Computed values

* Au$_2$Sn$_3$ (11$\bar{2}$0) in R$\bar{3}$c, No. 167, 10.9 Å film: DFT (PBEsol) electron work function 4.3 eV